Computed values

formula, space group, case, theory, remark, result, experiment
Ir2Ru7Nb3, P-4m2, "neutral vacancy on the Ru sublattice (V_Ru) (site 4 of 4), 48-site supercell", MS-B86bl, -, mean density of states in a window of roughly ±0.4 eV centred on E_F 0.954 states/eV per atom, -
AlAg12Mg3, P4/mmm, -, GGA-PBEsol, -, mean density of states in a window of roughly ±0.4 eV centred on E_F 0.297 states/eV per atom, -
TiTa2W8, -, "(001) film, about 14 Å thick (on the ordered crystal's own axes)", WC, -, WF 3.45 eV, -
(010) TaLaN2O surface, Pbcm, film thickness 5.6 Å, r²SCAN, -, calculated E_g 2.55 eV, "bulk TaLaN2O (perovskite): optical gap 2.0 eV (powder, from absorption onset wavelength, diffuse reflectance)"
AuNbHf, P4/nmm, "neutral vacancy on the Nb sublattice (V_Nb), 24-site supercell", GGA-PBEsol, -, mean density of states in a window of roughly ±0.4 eV centred on E_F 0.729 states/eV per atom, -
Ni2YbAsP, Fmm2, -, HSE, -, calculated E_g 0.00 eV, -
Al7Ag2La3, R-3m, "neutral Al-on-Ag antisite defect (Al_Ag), 48-atom supercell, elemental reference states", GGA-PBEsol, -, ΔE_f 0.34 eV, -
CoTa3, Pm-3n, "Ti substitutional on Ta (Ti_Ta), sublattice concentration 1/24", r²SCAN, -, substitutional energy -0.22 eV, -
Co4W2Nb5Ti, I4/mmm, -, SevenNet-0 (machine-learned potential), -, V/N 15.3 Å³/atom, -
InBi2SbTe6, -, "film, in (010) orientation,, slab thickness of about 10 Å, indexed in the ordered cell, Sb atoms nearest the surface replaced with V", DFT-LDA, -, mean density of states in a window of roughly ±0.2 eV centred on E_F 0.662 states/eV per atom; near-E_F spin polarization 27.72 %; maximum atom-resolved spin moment 2.303 μ_B, -
(100) Ni2Ge3O8 surface, C2/m, film thickness 9.4 Å, r²SCAN+rVV10, -, total magnetic moment per atom 0.31 μ_B/atom, -
HfSc2N3, P-3m1, "neutral C interstitial (C_i), 24-site supercell", GGA-PBEsol, -, mean density of states in a window of roughly ±0.4 eV centred on E_F 0.207 states/eV per atom, -
(100) PtTe5 surface, P2/m, film thickness 15.3 Å, HISS, -, calculated E_g 0.00 eV, -
Ga3InP3Sb, Pm, -, MACE-MPA-0+D3(BJ) (machine-learned potential), -, K_0 68 GPa, -
T2-Ta5B2Si, -, "neutral B self-interstitial (B_i), 32-site supercell", SCAN+rVV10, -, mean density of states in a window of roughly ±0.4 eV centred on E_F 0.284 states/eV per atom, -
WRh2O6, P42/mnm, "Cr substitutional on W (Cr_W), sublattice concentration 1/4", GGA-PBEsol, -, mean density of states in a window of roughly ±0.4 eV centred on E_F 0.346 states/eV per atom; near-E_F spin polarization 12.29 %; net spin magnetisation per cell 0.444 μ_B; maximum atom-resolved spin moment 1.448 μ_B, -
Ta3Si5C8, Pm, "In substitutional on Si (In_Si) (site 3 of 5), sublattice concentration 1/10", r²SCAN, -, mean density of states in a window of roughly ±0.4 eV centred on E_F 0.330 states/eV per atom, -
reidite (zirconium silicate), I41/a, "vanadium substitutional on Si, sublattice concentration 1/4", HSE, -, calculated widest band gap in the vicinity of the Fermi level 2.872 eV; calculated E_LUMO − E_HOMO 2.872 eV; net spin magnetisation per cell 1 μ_B; maximum atom-resolved spin moment 0.792 μ_B, undoped ZrSiO4 (phase not stated): band gap 6.5 eV
Bi6O3GeS5, Cmme, middle pair, r²SCANh, "doubtful: the moment doesn't fit the electron count, so bands are partly filled on this k-mesh", calculated E_LUMO − E_HOMO 0.000 eV; net spin magnetisation per cell 1 μ_B; maximum atom-resolved spin moment 0.211 μ_B, -
AlInS2, Ima2, -, DFT-LDA, doubtful: it includes the strain energy of another functional's geometry, E_form -0.84 eV per atom, -
SnCuZr, P63mc, "neutral vacancy on the Cu sublattice (V_Cu), 36-atom supercell, elemental reference states", DFT-LDA, doubtful: it includes the strain energy of another functional's geometry, ΔE_f 0.62 eV, -
GaInS2, C2/c, -, r²SCAN+SOC, -, V/N 24.9 Å³/atom, -
(110) Ag4AuBa5 surface, P4/mmm, film thickness 11.3 Å, GGA-PBEsol, -, WF 2.36 eV, -
anatase titanium dioxide, -, "Au substitutional on Ti (Au_Ti), sublattice concentration 1/10", HSE, -, calculated E_LUMO − E_HOMO 1.738 eV; net spin magnetisation per cell 1 μ_B; maximum atom-resolved spin moment 0.425 μ_B, -
(110) Pb2HgBr4 surface, C2/m, film thickness 12.7 Å, optPBE-vdW, doubtful: it includes the strain energy of another functional's geometry, surface energy σ 0.21 J m-2, -
(11-20) Hg2Cd2STe3 surface, R3m, film thickness 9.0 Å, PBEsol+D3(BJ), doubtful: it includes the strain energy of another functional's geometry, surface energy σ 0.46 J m-2, -
(010) IrRuO4 surface, Cmmm, film thickness 6.3 Å, r²SCAN, -, surface energy σ 1.52 J m-2, -
MgCd3Sc6Ag2, I4mm, -, MACE-MPA-0 (machine-learned potential), -, transverse sound velocity v_t of the polycrystalline aggregate 2.410 km s⁻¹; Debye temperature Θ_D from the average sound velocity 286.7 K, -
Zr3SiO, Cmcm, "(100) surface, 5.2 Å film", HSE, doubtful: it includes the strain energy of another functional's geometry, surface energy σ 2.01 J m-2, -
(101) SnRu5Ti4 surface, P4/mmm, film thickness 9.0 Å, GGA-PBEsol, -, WF 3.80 eV, -
Y3GeTe2, P-3m1, -, SCAN+rVV10, -, mean density of states in a window of roughly ±0.2 eV centred on E_F 0.322 states/eV per atom, -
Sc2Mn2CSi2, I4/mmm, -, r²SCAN, doubtful, mean density of states in a window of roughly ±0.4 eV centred on E_F 0.661 states/eV per atom, -